DFT results

Q: What does rev-vdW-DF2 give for the reaction MoO2(acac)2* → MoO(acac)2* + O* on Mo(110) precovered with 14.3 Al per nm² (1.75 nm² cell, acac: acetylacetonate) (remark: this method missed its lab check on clean surfaces' barriers; no saddle, as the path falls straight to the products)?
A: The energy of the proposed path's top above the adsorbed reactant is 0.12 eV and the energy of the proposed path's top relative to the gas-phase reactant is -4.97 eV.